Computed values

At the WC level, SnGe2STe2 (010) (No. 8) (film thickness 6.3 Å) shows an E_vac − E_CBM of 4.2 eV.
At the PBEsol+D3 level, the (001) surface of AlN (Fm-3m) (8.1 Å film) shows an E_vac − E_CBM of 1.4 eV. As measured, AlN (phase not stated) has an electron affinity of 1.9 eV (clean surface, approximate).
At the optB88-vdW level, a two-dimensional crystal of ordered W0.5Mo0.5S2 (No. 51) (2 layers thick) shows an E_vac − E_CBM of 4.4 eV.
According to LDA, the (11-20) surface of SnGe2S3 (P3m1) (3.8 Å film) has an E_vac − E_CBM of 4.2 eV.